Simulation summary

Within r2SCAN, Mg14MnAl [P-6m2, No. 187] is found to have a 3d-projected local density of states at the Fermi level per eV per manganese atom of 0.70 and a 3p-projected local density of states at the Fermi level per eV per aluminum atom of 0.49. TiRhPtGa [I-4m2, No. 119] was studied in r2SCAN, where its 3d-projected local density of states at the Fermi level per eV per titanium atom equals 0.39, its 4d-projected local density of states at the Fermi level per eV per rhodium atom equals 0.18, its 5d-projected local density of states at the Fermi level per eV per platinum atom equals 0.11, its 4s-projected local density of states at the Fermi level per eV per gallium atom equals 0.004 and its 4p-projected local density of states at the Fermi level per eV per gallium atom equals 0.11. Y3ScGe2C [Immm] was studied in r2SCAN, where its 4d-projected local density of states at the Fermi level per eV per yttrium atom equals 0.090, its 3d-projected local density of states at the Fermi level per eV per scandium atom equals 0.070, its 4s-projected local density of states at the Fermi level per eV per germanium atom equals 0.002, its 4p-projected local density of states at the Fermi level per eV per germanium atom equals 0.042 and its 2p-projected local density of states at the Fermi level per eV per carbon atom equals 0.026. Ti4NbNi [P4/mmm, No. 123] was studied in r2SCAN, where its 3d-projected local density of states at the Fermi level per eV per titanium atom equals 0.91, its 4d-projected local density of states at the Fermi level per eV per niobium atom equals 1.41 and its 3d-projected local density of states at the Fermi level per eV per nickel atom equals 0.44. Within r2SCAN, Sc2Ni2Zn [P4/mbm, No. 127] is found to have a 3d-projected local density of states at the Fermi level per eV per scandium atom of 1.04, a 3d-projected local density of states at the Fermi level per eV per nickel atom of 0.41 and a 3d-projected local density of states at the Fermi level per eV per zinc atom of 0.008. Within r2SCAN, Ag2(O2)F3 [P-1, No. 2] is found to have a 4d-projected local density of states at the Fermi level per eV per silver atom of 0.14, a 2p-projected local density of states at the Fermi level per eV per oxygen atom of 0.036 and a 2p-projected local density of states at the Fermi level per eV per fluorine atom of 0.045. Within r2SCAN, Y5Co2Zn [I4/mcm] is found to have a 4d-projected local density of states at the Fermi level per eV per yttrium atom of 0.83, a 3d-projected local density of states at the Fermi level per eV per cobalt atom of 0.40 and a 3d-projected local density of states at the Fermi level per eV per zinc atom of 0.012. Within r2SCAN, SrPt2Zn2 [I4/mmm, No. 139] is found to have a 4d-projected local density of states at the Fermi level per eV per strontium atom of 0.30, a 5d-projected local density of states at the Fermi level per eV per platinum atom of 0.12 and a 3d-projected local density of states at the Fermi level per eV per zinc atom of 0.007.